Computed values

InGaAs₂, As PKA, CuAu-type ordered zinc blende, 2 Ga + 2 In nearest neighbours, 144-atom supercell, 0 K, PKA ≈3° from [11̄1̄] and 66° from the nearest bond, impact parameter 2.3 Å to the As atom 3.7 Å ahead along the path, single trajectory at E_PKA = 10.9 eV; r2SCAN molecular dynamics; PKA kinetic energy at t = 675.67 fs 0.07 eV